Calculated properties

With GGA-PBE, we obtain for a (001) film of MnSe (about 8 Å thick, with Zn for the outermost Mn) an electronic DOS in a window of about ±0.2 eV centered on the Fermi energy of 0.340 states/eV per atom, a spin polarization near E_F of 41.03 % and a largest single-site spin moment (m_max) of 4.566 Bohr magnetons. Calculations on the (110) surface of HfTiC2 (P4/mmm) (8.9 Å film) with GGA-PBE yield an electronic DOS in a window of about ±0.2 eV centered on the Fermi energy of 0.165 states/eV per atom.